Simulation summary

With r2SCAN meta-GGA, we obtain for Zn5Pd5Y2 [Pmmm, orthorhombic] a hyperbolic bandwidth of 0.00 eV and an avg. Im ε_inter for λ from 800 to 2500 nm of 33.
Calculations on ZnHf5Sb3 [P63/mcm, hexagonal] with r2SCAN meta-GGA yield an average volume per atom of 20.2 Å³ per atom.
With r2SCAN meta-GGA, we obtain for Hg [Cmmm] a luminous transmittance of a 10 nm thick film of 17 %, a hyperbolic bandwidth of 0.17 eV and an avg. Im ε_inter for λ from 800 to 2500 nm of 0.01.
Calculations on In3Ir [P42/mnm, tetragonal] with r2SCAN meta-GGA yield an elastic shear modulus of 52.9 GPa, an E of 134 GPa, a Poisson's ratio ν of 0.27, a mass density of 9.91 g cm⁻³, an incompressibility K of 94.8 GPa and a universal elastic anisotropy index of 0.21.
Calculations on Ag3Mg9Ca [C2/m, monoclinic] with r2SCAN meta-GGA yield a single-crystal elastic constant C44 of 38.5 GPa, a single-crystal elastic constant C55 of 16.0 GPa, a single-crystal elastic constant C66 of 20.3 GPa, a single-crystal elastic constant C15 of 0.4 GPa, a single-crystal elastic constant C25 of -5.4 GPa and a single-crystal elastic constant C35 of 0.2 GPa.
Calculations on Ag2CoV2S6 [C2/m] with r2SCAN meta-GGA yield an elastic shear modulus of 19.6 GPa, an E of 53.2 GPa, a Poisson's ratio ν of 0.36, a mass density of 4.44 g cm⁻³, an incompressibility K of 55.3 GPa and a universal elastic anisotropy index of 15.
Calculations on InSr4Ge [C2/c, monoclinic] with r2SCAN meta-GGA yield a mass density of 3.82 g cm⁻³.
Calculations on Co8NiS8 pentlandite with r2SCAN meta-GGA yield a ⟨q_Bader⟩(Ni) of 0.62 e, a ⟨q_Bader⟩(Co) of 0.52 e and a ⟨q_Bader⟩(S) of -0.60 e.
With r2SCAN meta-GGA, we obtain for BiLiP2O7 [P21, monoclinic] a number of electrons in occupied 6s states per Bi atom of 1.9, a mean energy of the filled bismuth 6s states measured from the valence band edge of -7.65 eV, a number of electrons in occupied 6p states per Bi atom of 1.2, a mean energy of the filled bismuth 6p states measured from the valence band edge of -4.47 eV, a number of electrons in occupied 3p states per P atom of 1.1 and a mean energy of the filled phosphorus 3p states measured from the valence band edge of -5.36 eV.
Calculations on ordered Ba3SiI1.5Br0.5 [C2/m, monoclinic] with r2SCAN+rVV10 yield a computed fundamental gap including spin–orbit effects of 0.00 eV.
Calculations on SnGa3 [Cmcm, orthorhombic] with r2SCAN meta-GGA yield a hyperbolic bandwidth of 0.00 eV and an avg. Im ε_inter for λ from 800 to 2500 nm of 68.
With r2SCAN meta-GGA, we obtain for ZnAuCa2 [Amm2, orthorhombic] an unscreened intraband plasma energy of 4.57 eV, a minimum Drude plasma frequency over polarization directions of 3.62 eV, a lowest plasmon energy ħω_pl of 4.11 eV, an optical transparency window width ΔE above the plasmon of 0.00 eV, a plasmonic quality factor −ε1/ε2 at 633 nm of 1.5 and an opaque-surface solar absorptance α_sol of 30 %.